{"compound": "amorphous SiBCN containing 8 atomic percent hydrogen (modeled as Si28B24N54C8H10)", "system": "reaction B-C + H2O → B-OH + H-C of one molecule with one B-C bond, at one 1.6 Å bond picked as typical, with the attacked B bonded to 2 N and 1 C, and the leaving C to 4 B at angles of 108°, 118° and 119° to the bond, in the product", "method": "r²SCAN+rVV10", "remark": "the glass is a bond-switching model", "Bader charge on the attacked B atom [e]": 2.33, "Bader charge on the leaving C atom [e]": -1.97, "Bader charge of the oxygen from the molecule [e]": -1.44, "transferred-H Bader charge [e]": 0.01}
{"compound": "Si28B6P4O75 glass (a borophosphosilicate with Si, B and P in the atomic proportions 14:3:2)", "system": "reaction B-O + HF → B-F + H-O of one molecule with one B-O bond, at one 1.36 Å bond picked as typical, with the attacked B bonded to 3 O, and the leaving O to 1 B and 1 Si at an angle of 127° to the bond, before the molecule comes", "method": "r²SCAN+rVV10", "remark": "the glass is a bond-switching model", "Bader charge on the attacked B atom [e]": 2.42, "Bader charge on the leaving O atom [e]": -1.62}
{"compound": "borosilicate glass with four B to 15 Si (modelled as Si30B8O72)", "system": "reaction B-O + HF → B-F + H-O of one molecule with one B-O bond, at one 1.38 Å bond picked for a low product, with the attacked B bonded to 3 O, and the leaving O to 2 B at an angle of 130° to the bond, at the transition state", "method": "r²SCAN+rVV10", "remark": "the glass is a bond-switching model", "Bader charge on the attacked B atom [e]": 2.44, "Bader charge on the leaving O atom [e]": -1.56, "Bader charge of the fluorine from the molecule [e]": -0.77, "transferred-H Bader charge [e]": 0.70}
{"compound": "a-BN with sp² hybridization", "system": "reaction B-N + HF → B-F + H-N of one molecule with one B-N bond, before the molecule arrives at one representative 1.42 Å B–N bond, attacked B coordinated by 3 N, leaving N by 3 B at 102° and 115° to that bond", "method": "r²SCAN+rVV10", "remark": "the glass is a bond-switching model", "Bader charge on the attacked B atom [e]": 2.28, "Bader charge on the leaving N atom [e]": -2.28}